{"formula": "3C-SiC", "sg": "F-43m", "case": "interstitial Si, net spin 0 μB at charge +4 and 1 μB at charge +3", "xc": "r2SCAN", "remark": "depends on the cell's size", "generalized coordinate change ΔQ, charge states +4/+3 [amu^½ Å]": 0.32, "largest single-atom relaxation between charge states +4 and +3 [Å]": 0.02}
{"formula": "GaN", "case": "complex formed by substitutional Sc on the Ga site and F in an interstitial position, net spin 1 μB at charge 0 and 0 μB at charge -1", "xc": "DD-r2SCAN", "remark": "one charge is never the lowest (negative U)", "generalized coordinate change ΔQ, charge states 0/-1 [amu^½ Å]": 5.27, "largest single-atom relaxation between charge states 0 and -1 [Å]": 0.59}
{"formula": "Si", "case": "complex formed by a substitutional As impurity and Cl in an interstitial position, net spin 1 μB at charge +1 and 0 μB at charge 0, in a metastable form at charge +1", "xc": "DD-r2SCAN", "remark": "it has rearranged away from the named sites; one charge is never the lowest (negative U)", "generalized coordinate change ΔQ, charge states +1/0 [amu^½ Å]": 3.16, "largest single-atom relaxation between charge states +1 and 0 [Å]": 0.31}
{"formula": "ordered Hf₀.₅Zr₀.₅O₂", "sg": "Pc, #7", "case": "substitutional Al on the Hf site, net spin 1 μB at charge 0 and 0 μB at charge -1", "xc": "r2SCAN", "remark": "the same atoms are lower as another defect", "generalized coordinate change ΔQ, charge states 0/-1 [amu^½ Å]": 2.68, "largest single-atom relaxation between charge states 0 and -1 [Å]": 0.18}
{"formula": "β-Si₃N₄", "sg": "P6₃/m, #176", "case": "complex formed by substitutional Al on the Si site and substitutional O on the N site, on the N site with 3 Si neighbours at a mean 1.73 Å, net spin 0 μB at charge 0 and 1 μB at charge -1", "xc": "r2SCAN", "remark": "one charge is never the lowest (negative U)", "generalized coordinate change ΔQ, charge states 0/-1 [amu^½ Å]": 5.90, "largest single-atom relaxation between charge states 0 and -1 [Å]": 1.06}
{"formula": "monoclinic HfO₂", "case": "complex formed by substitutional Si on the Hf site and substitutional W on the Hf site, net spin 1 μB at charge +1 and 2 μB at charge 0, in a metastable form at charge +1", "xc": "DD-r2SCAN", "generalized coordinate change ΔQ, charge states +1/0 [amu^½ Å]": 1.70, "largest single-atom relaxation between charge states +1 and 0 [Å]": 0.12}
{"formula": "alpha-quartz SiO₂", "case": "complex formed by substitutional Zr on the Si site and interstitial O, net spin 2 μB at charge +2 and 1 μB at charge +1", "xc": "HISS", "remark": "it has rearranged away from the named sites", "generalized coordinate change ΔQ, charge states +2/+1 [amu^½ Å]": 8.43, "largest single-atom relaxation between charge states +2 and +1 [Å]": 1.15}
{"formula": "cubic Y2O3", "sg": "Ia-3", "case": "Ge on Y's site, on the Y site with 6 O neighbours at a mean 2.28 Å, net spin 0 μB at charge +1 and 1 μB at charge 0", "xc": "HISS", "remark": "one charge is never the lowest (negative U)", "generalized coordinate change ΔQ, charge states +1/0 [amu^½ Å]": 5.09, "largest single-atom relaxation between charge states +1 and 0 [Å]": 0.92}
{"formula": "rutile TiO₂", "sg": "P4₂/mnm, #136", "case": "substitutional Rh on the Ti site, net spin 1 μB at charge 0 and 0 μB at charge -1", "xc": "HISS", "remark": "depends on the cell's size", "generalized coordinate change ΔQ, charge states 0/-1 [amu^½ Å]": 1.14, "largest single-atom relaxation between charge states 0 and -1 [Å]": 0.06}
{"formula": "zinc-blende GaAs", "sg": "F-43m", "case": "Na on Ga's site, net spin 1 μB at charge -1 and 0 μB at charge -2", "xc": "HISS", "generalized coordinate change ΔQ, charge states -1/-2 [amu^½ Å]": 4.57, "largest single-atom relaxation between charge states -1 and -2 [Å]": 0.39}
{"formula": "β-Ga₂O₃", "sg": "C2/m, #12", "case": "complex formed by substitutional Li on the Ga site and an O vacancy, on the Ga site with 4 O neighbours at a mean 1.84 Å and the O site with 3 Ga neighbours at a mean 1.91 Å, net spin 2 μB at charge +2 and 1 μB at charge +1", "xc": "DD-r2SCAN", "generalized coordinate change ΔQ, charge states +2/+1 [amu^½ Å]": 2.61, "largest single-atom relaxation between charge states +2 and +1 [Å]": 0.19}
{"formula": "InGaZnO₄", "sg": "P2/m, #10", "case": "complex formed by substitutional Li on the Zn site and substitutional Li on the Zn site, with its cations ordered, net spin 1 μB at charge -1 and 0 μB at charge -2", "xc": "HISS", "remark": "the pair isn't bound at some charges", "generalized coordinate change ΔQ, charge states -1/-2 [amu^½ Å]": 4.75, "largest single-atom relaxation between charge states -1 and -2 [Å]": 0.35}
{"formula": "AlN", "case": "substitutional Co on the Al site, net spin 3 μB at charge -1 and 2 μB at charge -2", "xc": "r2SCAN", "generalized coordinate change ΔQ, charge states -1/-2 [amu^½ Å]": 1.30, "largest single-atom relaxation between charge states -1 and -2 [Å]": 0.13}
{"formula": "monoclinic ZrO2", "sg": "P21/c", "case": "Ga on Zr's site, net spin 1 μB at charge 0 and 0 μB at charge -1", "xc": "DD-r2SCAN", "remark": "the same atoms are lower as another defect", "generalized coordinate change ΔQ, charge states 0/-1 [amu^½ Å]": 3.22, "largest single-atom relaxation between charge states 0 and -1 [Å]": 0.26}
{"formula": "bixbyite In₂O₃", "case": "substitutional Mn on the In site, on the In site with 6 O neighbours at a mean 2.18 Å, net spin 3 μB at charge +1 and 4 μB at charge 0, in a metastable form at charge 0", "xc": "DD-r2SCAN", "generalized coordinate change ΔQ, charge states +1/0 [amu^½ Å]": 2.59, "largest single-atom relaxation between charge states +1 and 0 [Å]": 0.30}